DFT results

crystal, space group, system, theory, result
MgTiNi4, F-43m, "Cu substituting for Ni, 1 in 16", DFT (r2SCAN), unit-cell parameter a 6.684 angstrom; mean dopant-site bond length (CN = 6) 2.372 angstrom; lattice volume change on a per-atom basis 0.586 %
Zr2PdNiCu2Ga2, "P-4m2, no. 115", -, DFT (r2SCAN), unit-cell parameter a 4.357 angstrom; lattice constant c 6.319 angstrom
YNiIn, "P31m, no. 157", "Hf on the Y site, 1 out of 9", DFT (r2SCAN), unit-cell parameter a 7.431 angstrom; lattice constant c 3.706 angstrom; mean dopant-site bond length (CN = 11) 2.991 angstrom; lattice volume change on a per-atom basis -1.649 %
SrNiSn3, "I4mm, no. 107", "K on the Sr site, 1 out of 5", DFT (r2SCAN), unit-cell parameter a 4.733 angstrom; lattice constant c 10.98 angstrom; mean dopant-site bond length (CN = 17) 3.622 angstrom; lattice volume change on a per-atom basis 0.198 %
Rb2Ag2HfS4, "C222, no. 21", "Nb on the Hf site, 1 out of 4", hybrid DFT (HSE06), unit-cell parameter a 6.136 angstrom; unit-cell edge length b 13.62 angstrom; lattice constant c 6.103 angstrom; mean dopant-site bond length (CN = 4) 2.356 angstrom; lattice volume change on a per-atom basis -0.333 %
La2ZnN2, "I4/mmm, no. 139", "Al on the Zn site, 1 out of 5", DFT (r2SCAN), unit-cell parameter a 3.780 angstrom; lattice constant c 12.66 angstrom; mean dopant-site bond length (CN = 2) 2.034 angstrom; lattice volume change on a per-atom basis 0.003 %
Fe4Co3Mn, "Pmmm, no. 47", -, DFT (r2SCAN), unit-cell parameter a 2.833 angstrom; unit-cell edge length b 4.057 angstrom; lattice constant c 8.109 angstrom; density 8.110 g/cc; nearest-neighbor distance averaged over all atoms 2.453 angstrom; avg. distance from Mn to its 14 NNs 2.653 angstrom
Zn2Hg3STe4, Cm, -, DFT (r2SCAN), unit-cell parameter a 7.630 angstrom; unit-cell edge length b 4.434 angstrom; lattice constant c 18.38 angstrom; density 6.873 g/cc; nearest-neighbor distance averaged over all atoms 2.650 angstrom; avg. distance from Zn to its 4 NNs 2.607 angstrom